r2SCAN run on pyrite-type rhodium dioxide finished: colour CIELAB (L*) = 59, colour CIELAB (a*) = 0.00, colour CIELAB (b*) = -4, colour CIELAB (C*) = 4
r2SCAN run on orthorhombic AlGaSc4O [Cmcm] finished: colour CIELAB (L*) = 75, colour CIELAB (a*) = 5, colour CIELAB (b*) = 1, colour CIELAB (C*) = 5
r2SCAN run on tetragonal AlNi3Y2Si4 [P-4m2] finished: colour CIELAB (L*) = 75, colour CIELAB (a*) = -2, colour CIELAB (b*) = 2, colour CIELAB (C*) = 3
r2SCAN run on tetragonal GaPdIrHf [I-4m2] finished: colour CIELAB (L*) = 78, colour CIELAB (a*) = 1, colour CIELAB (b*) = 0.00, colour CIELAB (C*) = 1